SevenNet-0 (machine-learned potential) predicts that ordered Al$_{0.25}$Ga$_{0.75}$O (C2) has a formation energy of -1.7 eV per atom.

r2SCAN+D3(BJ) gives SnGeAs2 (Cm) a formation energy of -0.1 eV per atom.

DFT-LDA gives Cs$_{2}$BiOF$_{5}$ (I4mm) a formation energy of -2.2 eV per atom.

DFT (PBEsol) gives MgZnMo$_{2}$N$_{4}$ (P-3m1) a formation energy of -0.7 eV per atom.

DFT (PBEsol) predicts that BaTiF$_{6}$ (Fm-3m) has a formation energy of -3.7 eV per atom.

MACE-MPA-0 (machine-learned potential) gives In3GaAlAs5 (Cm) a formation energy of -0.3 eV per atom.

RPA@r2SCAN predicts that ScNi$_{2}$Si$_{2}$ (I4/mmm) has a formation energy of -0.7 eV per atom.

r2SCAN meta-GGA gives Tl$_{2}$SnCd$_{2}$Te$_{4}$ (C2/m) a formation energy of -0.4 eV per atom.

MACE-MPA-0 (machine-learned potential) predicts that ZrZn$_{2}$Sb (I-4m2) has a formation energy of -0.3 eV per atom.

optB86b-vdW predicts that Pb2Zn3S2Se3 (R3m) (remark: doubtful: it includes the strain energy of another functional's geometry) has a formation energy of -0.6 eV per atom.

HSE06 hybrid DFT gives MnPtO$_{4}$ (I4$_{1}$md) (remark: not the ground state; doubtful: it includes the strain energy of another functional's geometry) a formation energy of -1.1 eV per atom.

optB88-vdW gives BaAg$_{2}$Sn$_{3}$ (P6/mmm) a formation energy of -0.3 eV per atom.